Calculated properties

NiMnPdCo in #160, m/n superlattice, m = 1, n = 1 by PBEsol (remark: doubtful) -> N(E) within ~0.4 eV of E<sub>F</sub> 1.473 states/eV per atom, near-E<sub>F</sub> spin polarization -19.53 %, highest Γ-point phonon frequency of the simulation cell 275.3 cm^-1, highest spin moment of any atom 1.268 Bohr magnetons
Bi<sub>2</sub>Hf in #129 by HSE06 -> N(E) within ~0.4 eV of E<sub>F</sub> 0.314 states/eV per atom, arithmetic mean of the Voigt and Reuss shear moduli 34.05 GPa, Young's modulus (Voigt–Reuss–Hill average) 89.61 GPa, C<sub>11</sub> 115.3 GPa, C<sub>12</sub> 85.91 GPa, C<sub>13</sub> 42.91 GPa
Ga<sub>3</sub>BaGe in #107 by PBEsol -> N(E) within ~0.4 eV of E<sub>F</sub> 0.318 states/eV per atom
ζ-Nb<sub>4</sub>C<sub>3</sub> by SOGGA -> N(E) within ~0.4 eV of E<sub>F</sub> 0.352 states/eV per atom